Task: estimate the PBEsol at r2SCAN's lattice result for Si_Y-Oᵢ in bixbyite yttrium(III) oxide (charge state +1, C1 symmetry).
Answer: mean distance from Si to 3 O neighbours (for the defect's Si) 1.661 Å and bond length O-O (at the defect) 1.463 Å

Task: estimate the rev-vdW-DF2 result for an ordered monolayer of the alcohol C12H26O (R-OH → RO* + ½ H2, R = dodecyl) on pristine Cu(100) (molecular coverage 4.51 nm⁻², 2 per periodic cell) (remark: this kind of calculation missed its lab check; such tilts were far too large).
Answer: mean tilt of the tails from the surface normal 36.5 degrees

Task: estimate the r2SCAN molecular dynamics result for a recoiling F atom in AlF3 (α-AlF3 structure, bonded to 2 Al, 176-atom cell at 0 K, kicked along [-0.74 -0.26 1 0.58], 97° from pointing at a bonded neighbour, on a line that passes 0.1 Å from the F atom 2.9 Å ahead).
Answer: farthest excursion of the struck atom (after a recoil of 11.9 eV) 1.62 Å, farthest excursion of the struck atom (after a recoil of 14.3 eV) 1.71 Å, farthest excursion of the struck atom (after a recoil of 17.2 eV) 1.81 Å, farthest excursion of the struck atom (after a recoil of 20.6 eV) 3.28 Å, farthest excursion of the struck atom (after a recoil of 22.6 eV) 3.21 Å and farthest excursion of the struck atom (after a recoil of 24.8 eV) 3.27 Å

Task: estimate the optB88-vdW on rev-vdW-DF2 geometries result for an ordered monolayer of the phosphonic acid C7H9O3P (R-PO(OH)2 → RPO3H* + ½ H2, R = benzyl) on pristine W(110) (molecular coverage 3.54 nm⁻², 1 per periodic cell) (remark: this kind of calculation missed its lab check; such changes were mostly too negative; noisy by about 0.05 eV).
Answer: change in work function on coating -2.53 eV